Within HSE06 on r2SCAN geometries, an O atom (bonded to 1 In, 1 Ga and 2 Zn; 2.65 Å from the defect) at an O vacancy (charge +2; the missing O was bonded to 1 In, 1 Ga and 2 Zn; nearest metals Zn at 1.9 Å, Ga at 2.4 Å, Zn at 2.5 Å, In at 2.6 Å and Ga at 3.4 Å) in amorphous form of InGaZnO₄ (remark: such values missed their lab check; a learned potential made the glass; includes a lasting rearrangement of the glass; the sign means little, as η is near 1) is found to have a ¹⁷O quadrupole coupling constant (C_Q) of 3.33 MHz.